First-principles data

Compound	Case	Theory	Remark	Reaction energy of the ligand's uptake [eV]
F-terminated m-HfO2(-111) (18.3 F nm⁻²)	reaction Hf* + F* + Hhfac(g) → Hf(hfac)* + HF(g) at a top Hf atom (originally bonded to 6 F; already out on the surface, 6.3 Å from its lattice site), in a rebuilt form of the surface, 1.31 nm² cell	rev-vdW-DF2//r²SCAN+rVV10	not checked against measurements; the surface has many rebuilt forms, and lower ones may exist; the surface is metastable, as it has a lower form	-0.07